{"formula": "(100) face of ZnCl2 in the δ phase", "case": "reaction Zn(SMe2)* + 2 Cl* → Zn vacancy + ZnCl2(SMe2)(g) at a top Zn atom (originally bonded to 4 Cl), 1.82 nm² cell", "xc": "RPBE//r²SCAN+rVV10", "remark": "not checked against measurements", "desorption energy (E_des) of the etch product [eV]": 0.68}
{"formula": "FeCl2(10-14)", "case": "reaction Fe(en)* + 2 Cl* → Fe vacancy + FeCl2(en)(g) (en = ethylenediamine) at a top Fe atom (originally bonded to 5 Cl), 1.50 nm² cell", "xc": "r²SCAN+rVV10", "remark": "not checked against measurements; includes a rearrangement of the surface; the vacancy's form may be peculiar to r2SCAN+rVV10", "desorption energy (E_des) of the etch product [eV]": 2.12}
{"formula": "GaF3(01-12) at its sixfold site", "case": "reaction Ga(HCOO)* + 2 F* → Ga vacancy + GaF2(HCOO)(g) at a top Ga atom (originally bonded to 6 F), 2.01 nm² cell", "xc": "RPBE//r²SCAN+rVV10", "remark": "not checked against measurements; a state may be metastable", "desorption energy (E_des) of the etch product [eV]": 2.24}
{"formula": "YF3(010) with one added YF3 unit", "case": "reaction YCl2* + F* → YFCl2(g) at the added Y atom (originally bonded to 6 F), 1.66 nm² cell", "xc": "r²SCAN+rVV10", "remark": "not checked against measurements", "desorption energy (E_des) of the etch product [eV]": 3.17}
{"formula": "CuCl2 (001)", "case": "reaction Cu(PF3)2* + 2 Cl* → Cu vacancy + CuCl2(PF3)2(g) at a top Cu atom (originally bonded to 4 Cl), 1.67 nm² cell", "xc": "r²SCAN+rVV10", "remark": "not checked against measurements; a lower magnetic state may exist; an electron also moves, which the equation doesn't show; another spin state is close in energy; its electronic state is in doubt", "desorption energy (E_des) of the etch product [eV]": 1.83}
{"formula": "fluorinated monoclinic ZrO2(-111) surface at a F coverage of 18.0 nm⁻²", "case": "reaction Zr(dmae)* + 3 F* → Zr vacancy + ZrF3(dmae)(g) (dmae = 2-dimethylaminoethoxide) at a top Zr atom (originally bonded to 6 F; already out on the surface, 6.4 Å from its lattice site), in a rebuilt form of the surface, 1.33 nm² cell", "xc": "RPBE//r²SCAN+rVV10", "remark": "not checked against measurements; the surface has many rebuilt forms, and lower ones may exist; the surface is metastable, as it has a lower form", "desorption energy (E_des) of the etch product [eV]": 0.17}
{"formula": "β-ZrF4(100) carrying one extra ZrF4 formula unit", "case": "reaction Zr(CH3CN)* + 4 F* → ZrF4(CH3CN)(g) at the added Zr atom (originally bonded to 6 F), 1.54 nm² cell", "xc": "r²SCAN+rVV10", "remark": "not checked against measurements", "desorption energy (E_des) of the etch product [eV]": 2.67}
{"formula": "α-AlF3(01-12) at its sixfold site", "case": "reaction Al(THF)2* + 3 F* → Al vacancy + AlF3(THF)2(g) at a top Al atom (originally bonded to 6 F), 1.92 nm² cell", "xc": "rev-vdW-DF2//r²SCAN+rVV10", "remark": "not checked against measurements; a state may be metastable", "desorption energy (E_des) of the etch product [eV]": 4.39}
{"formula": "fluorinated α-Al2O3(0001) with 10.2 F/nm²", "case": "reaction Al(OH)* + 2 F* → Al vacancy + AlF2(OH)(g) at a top Al atom (originally bonded to 3 F and 3 O), in a rebuilt form of the surface, 1.37 nm² cell", "xc": "RPBE//r²SCAN+rVV10", "remark": "not checked against measurements; the surface has many rebuilt forms, and lower ones may exist", "desorption energy (E_des) of the etch product [eV]": 3.32}
{"formula": "HfF4 (-111)", "case": "reaction Hf(Me2amd)3* + F* → Hf vacancy + HfF(Me2amd)3(g) (Me2amd = N,N'-dimethylacetamidinate) at a top Hf atom (originally bonded to 6 F), 1.78 nm² cell", "xc": "RPBE//r²SCAN+rVV10", "remark": "not checked against measurements; a state may be metastable", "desorption energy (E_des) of the etch product [eV]": -0.34}
{"formula": "ZnF2(110)", "case": "reaction Zn(tfac)* + F* → Zn vacancy + ZnF(tfac)(g) (tfac = trifluoroacetylacetonate) at a top Zn atom (originally bonded to 5 F), 1.65 nm² cell", "xc": "ωB97M-V//r²SCAN+rVV10", "remark": "not checked against measurements", "desorption energy (E_des) of the etch product [eV]": 3.77}
{"formula": "InF3 (01-12)", "case": "reaction In(CH3CN)2* + 3 F* → In vacancy + InF3(CH3CN)2(g) at a top In atom (originally bonded to 6 F), 1.17 nm² cell", "xc": "rev-vdW-DF2//r²SCAN+rVV10", "remark": "not checked against measurements; a state may be metastable", "desorption energy (E_des) of the etch product [eV]": 3.53}
{"formula": "β-PbF2(111)", "case": "reaction Pb(Me2amd)2* → Pb vacancy + Pb(Me2amd)2(g) (Me2amd = N,N'-dimethylacetamidinate) at a top Pb atom (originally bonded to 7 F), 1.35 nm² cell", "xc": "rev-vdW-DF2//r²SCAN+rVV10", "remark": "not checked against measurements; may include a rearrangement of the surface; the vacancy's form may be peculiar to r2SCAN+rVV10", "desorption energy (E_des) of the etch product [eV]": 1.90}
{"formula": "CuCl (110)", "case": "reaction Cu(CNCH3)* + Cl* → Cu vacancy + CuCl(CNCH3)(g) at a top Cu atom (originally bonded to 3 Cl), 1.60 nm² cell", "xc": "ωB97M-V//r²SCAN+rVV10", "remark": "not checked against measurements; the whole slab distorted, so it may not be the real surface", "desorption energy (E_des) of the etch product [eV]": 1.79}
{"formula": "LiF(100)", "case": "reaction Li(OH)* → Li vacancy + Li(OH)(g) at a top Li atom (originally bonded to 5 F), 1.18 nm² cell", "xc": "r²SCAN+rVV10", "remark": "not checked against measurements", "desorption energy (E_des) of the etch product [eV]": 3.94}
{"formula": "NiF2 (110)", "case": "reaction Ni(Me2amd)* + F* → Ni vacancy + NiF(Me2amd)(g) (Me2amd = N,N'-dimethylacetamidinate) at a top Ni atom (originally bonded to 5 F), 1.20 nm² cell", "xc": "r²SCAN+rVV10", "remark": "not checked against measurements", "desorption energy (E_des) of the etch product [eV]": 6.11}